Simulation summary

formula	system	theory	remark	result
protolytic elimination of H2 from SiHCl3 + CH3SH to form SiCl3SCH3 in the gas phase	-	ωB97M-V//ωB97X-D3(BJ)	this method missed its lab check on activation energies	H(TS) − H(separated reactants) at 298 K on the singlet (S = 0) surface 183.7 kJ mol⁻¹
the gas-phase ligand exchange NiCl2 + SiH2I2 → NiClI + SiH2ClI	-	CCSD(T)//ωB97X-D3(BJ)	not checked against measurements; its basis overbinds saddles with such heavy atoms, so the barrier is probably too low	activation enthalpy at 298 K relative to the separated reactants on the triplet surface 2.9 kJ mol⁻¹
the gas-phase protolysis HfF4 + HBr → HfBrF3 + HF	-	ωB97M-V//ωB97X-D3(BJ)	this method missed its lab check on activation energies; the saddle lies below the separated products	H(TS) − H(separated reactants) at 298 K on the singlet (S = 0) surface 13.0 kJ mol⁻¹
protolytic elimination of HCl from Ti(NH2)2Cl2 + NH3 to form Ti(NH2)3Cl in the gas phase	-	ωB97M-V//ωB97X-D3(BJ)	this method missed its lab check on activation energies; the saddle lies below the separated products	H(TS) − H(separated reactants) at 298 K on the singlet (S = 0) surface 52.8 kJ mol⁻¹
gas-phase protolysis Ir(acac)(cod) + (CH3)2NNH2 → Ir(CH3N(CH3)NH)(cod) + Hacac	Hacac: acetylacetone (enol), acac: acetylacetonate, cod: 1,5-cyclooctadiene	r2SCAN-D4//ωB97X-D3(BJ)	the same calculation in ωB97M-V missed its lab check on activation energies; the saddle lies below the separated products	H(TS) − H(separated reactants) at 298 K on the singlet (S = 0) surface 57.3 kJ mol⁻¹
vapor-phase conversion of RhH(CO)3 into RhHCl2(CO)3 via Cl2 oxidative addition	-	r2SCAN-D4//ωB97X-D3(BJ)	the same calculation in ωB97M-V missed its lab check on activation energies; spin-contaminated	H(TS) − H(separated reactants) at 298 K on the singlet (S = 0) surface 35.5 kJ mol⁻¹
gas-phase silylation Ni(Me-amd)2 + Si2H6 → Ni(Me-amd)(SiH3) + SiH3N(C(CH3)(NCH3))(CH3)	Me-amd: N,N'-dimethylacetamidinate	r2SCAN-D4//ωB97X-D3(BJ)	not checked against measurements; the saddle lies below the separated products; a far lower saddle may exist	activation enthalpy at 298 K relative to the separated reactants on the triplet surface 33.4 kJ mol⁻¹
the gas-phase silylation Cu(iPr-amd) + Si2Cl6 → Cu(SiCl3) + SiCl3N(C(CH3)(NCH(CH3)2))(CH(CH3)2)	iPr-amd: N,N'-diisopropylacetamidinate	PW6B95-D3(BJ)//ωB97X-D3(BJ)	not checked against measurements; the saddle lies below the separated products	H(TS) − H(separated reactants) at 298 K on the singlet (S = 0) surface -135.3 kJ mol⁻¹
protolytic elimination of HBr from Ti(CH3O)Br3 + CH3OH to form Ti(CH3O)2Br2 in the gas phase	-	PBE0-D3(BJ)//ωB97X-D3(BJ)	the same calculation in ωB97M-V missed its lab check on activation energies	H(TS) − H(separated reactants) at 298 K on the singlet (S = 0) surface 11.1 kJ mol⁻¹
vapor-phase ligand metathesis of WO2Cl2 with SiH2I2 giving WO2ClI and SiH2ClI	-	ωB97M-V//ωB97X-D3(BJ)	not checked against measurements	H(TS) − H(separated reactants) at 298 K on the singlet (S = 0) surface 93.9 kJ mol⁻¹
the gas-phase oxidative addition RhCl(CO) + HBr → RhHBrCl(CO)	-	ωB97M-V//ωB97X-D3(BJ)	this method missed its lab check on activation energies	activation enthalpy at 298 K relative to the separated reactants on the triplet surface 20.9 kJ mol⁻¹
protolytic elimination of CH4 from SiH(CH3)(OCH3)2 + CH3OH to form SiH(OCH3)3 in the gas phase	-	PW6B95-D3(BJ)//ωB97X-D3(BJ)	the same calculation in ωB97M-V missed its lab check on activation energies	H(TS) − H(separated reactants) at 298 K on the singlet (S = 0) surface 148.0 kJ mol⁻¹
gas-phase ligand-exchange pathway from Mo(CH2CHCH2)4 + SiH3N(CH3)2 to Mo(CH2CHCH2)3(N(CH3)2) + SiH3CH2CHCH2	-	ωB97M-V//ωB97X-D3(BJ)	not checked against measurements; part of the path wasn't followed, so the barrier may be higher	H(TS) − H(separated reactants) at 298 K on the singlet (S = 0) surface 196.7 kJ mol⁻¹
the gas-phase protolysis RuO(NH2)2F2 + NH3 → RuO(NH2)3F + HF	-	PW6B95-D3(BJ)//ωB97X-D3(BJ) (ωB97X-V for some structures)	the same calculation in ωB97M-V missed its lab check on activation energies	H(TS) − H(separated reactants) at 298 K on the singlet (S = 0) surface 28.1 kJ mol⁻¹
protolytic elimination of HCl from Sn(CH3O)Cl3 + CH3OH to form Sn(CH3O)2Cl2 in the gas phase	-	r2SCAN-D4//ωB97X-D3(BJ)	the same calculation in ωB97M-V missed its lab check on activation energies; the saddle lies below the separated products	H(TS) − H(separated reactants) at 298 K on the singlet (S = 0) surface 25.3 kJ mol⁻¹
gas-phase oxidative addition Ir(hfac)(CO)2 + Si2H6 → Ir(SiH3)2(hfac)(CO)2	hfac: hexafluoroacetylacetonate	ωB97M-V//ωB97X-D3(BJ)	this method missed its lab check on activation energies	H(TS) − H(separated reactants) at 298 K on the singlet (S = 0) surface 69.8 kJ mol⁻¹
gas-phase abstraction ScCp2Cl + SiCl3 → ScCp2 + SiCl4	-	r2SCAN-D4//ωB97X-D3(BJ)	the same calculation in ωB97M-V missed its lab check on activation energies; the saddle lies below the separated products	activation enthalpy at 298 K relative to the separated reactants on the doublet surface -52.2 kJ mol⁻¹
vapor-phase conversion of Mo(CH2CHCHCH2)2 into MoH(CH2CHCHCH2)2(NH2) via NH3 oxidative addition	-	ωB97M-V//ωB97X-D3(BJ)	this method missed its lab check on activation energies	activation enthalpy at 298 K relative to the separated reactants on the triplet surface 74.5 kJ mol⁻¹
the gas-phase ligand exchange TaHCl4 + SiH4 → TaH2Cl3 + SiH3Cl	-	PW6B95-D3(BJ)//ωB97X-D3(BJ)	not checked against measurements	H(TS) − H(separated reactants) at 298 K on the singlet (S = 0) surface 81.7 kJ mol⁻¹
gas-phase abstraction Al(CH3CH(CH3)O)(CH3)2 + F → Al(CH3CH(CH3)O)(CH2)(CH3) + HF	-	ωB97M-V//ωB97X-D3(BJ)	this method missed its lab check on activation energies; the saddle lies below the separated products	activation enthalpy at 298 K relative to the separated reactants on the doublet surface -177.8 kJ mol⁻¹
the gas-phase ligand exchange TiF4 + In(CH3)3 → Ti(CH3)F3 + In(CH3)2F	-	CCSD(T)//ωB97X-D3(BJ)	not checked against measurements; the saddle lies below the separated products; a lower saddle may exist; its basis overbinds saddles with such heavy atoms, so the barrier is probably too low	H(TS) − H(separated reactants) at 298 K on the singlet (S = 0) surface -15.0 kJ mol⁻¹
vapor-phase ligand metathesis of Pt(CH3)2F4 with Al(CH3)3 giving Pt(CH3)3F3 and Al(CH3)2F	-	PW6B95-D3(BJ)//ωB97X-D3(BJ)	not checked against measurements	H(TS) − H(separated reactants) at 298 K on the singlet (S = 0) surface 22.6 kJ mol⁻¹
vapor-phase ligand metathesis of MoO2Br2 with SiCl(CH3)3 giving MoO2BrCl and SiBr(CH3)3	-	r2SCAN-D4//ωB97X-D3(BJ)	not checked against measurements	H(TS) − H(separated reactants) at 298 K on the singlet (S = 0) surface 108.0 kJ mol⁻¹
gas-phase abstraction reaction of Ga(CH3)3 with NH2 to give Ga(CH2)(CH3)2 and NH3	-	CCSD(T)//ωB97X-D3(BJ)	the same calculation in ωB97M-V missed its lab check on activation energies; its basis overbinds saddles with such heavy atoms, so the barrier is probably too low	activation enthalpy at 298 K relative to the separated reactants on the doublet surface 12.7 kJ mol⁻¹
protolytic elimination of HF from Rh(OH)2F4 + H2O to form Rh(OH)3F3 in the gas phase	-	PBE0-D3(BJ)//ωB97X-D3(BJ)	the same calculation in ωB97M-V missed its lab check on activation energies	Δ‡H at 298 K (quartet path, vs. separated reactants) 54.5 kJ mol⁻¹
gas-phase ligand exchange Rh(Me-amd)(CO)2 + GeH4 → RhH(CO)2 + GeH3N(C(CH3)(NCH3))(CH3)	Me-amd: N,N'-dimethylacetamidinate	r2SCAN-D4//ωB97X-D3(BJ)	not checked against measurements; the saddle lies below the separated products	H(TS) − H(separated reactants) at 298 K on the singlet (S = 0) surface 55.8 kJ mol⁻¹
gas-phase reaction CH2CHNCCH2 → CH2CNH + C2H2	-	CCSD(T)//PBE0-D3(BJ)	the same calculation in ωB97M-V missed its lab check on main-group barriers	ΔH‡_298 (single step) 353.6 kJ mol⁻¹
protolytic elimination of HCl from SiHCl2NH2 + NH3 to form SiHCl(NH2)2 in the gas phase	-	r2SCAN-D4//ωB97X-D3(BJ)	the same calculation in ωB97M-V missed its lab check on activation energies; the saddle lies below the separated products	H(TS) − H(separated reactants) at 298 K on the singlet (S = 0) surface 5.5 kJ mol⁻¹
gas-phase ligand exchange NbH3Cp2 + AlCl3 → NbH2Cp2Cl + AlHCl2	-	ωB97M-V//ωB97X-D3(BJ)	not checked against measurements; the saddle lies below the separated products	H(TS) − H(separated reactants) at 298 K on the singlet (S = 0) surface -3.0 kJ mol⁻¹
vapor-phase ligand metathesis of SiF4 with BBr3 giving SiBrF3 and BBr2F	-	PBE0-D3(BJ)//ωB97X-D3(BJ)	not checked against measurements	H(TS) − H(separated reactants) at 298 K on the singlet (S = 0) surface 109.2 kJ mol⁻¹
the gas-phase insertion Pt(MeCp)(CH3)3 + SiF2 → Pt(SiF2CH3)(MeCp)(CH3)2	-	ωB97M-V//ωB97X-D3(BJ)	this method missed its lab check on activation energies; a far lower saddle may exist	H(TS) − H(separated reactants) at 298 K on the singlet (S = 0) surface 118.7 kJ mol⁻¹
addition VOCl3(g) + Si2H6(g) → V(SiH3O)(SiH3)Cl3(g)	-	CCSD(T)//ωB97X-D3(BJ)	not checked against measurements; its basis overbinds saddles with such heavy atoms, so the barrier is probably too low	H(TS) − H(separated reactants) at 298 K on the singlet (S = 0) surface 118.2 kJ mol⁻¹